We ran DFT (r2SCAN) on rhombohedral Mg2Zn5S7 (R3m, no. 160) and found that its lowest ω_opt(Γ) (< 0 if imaginary) is 32.09 cm-1.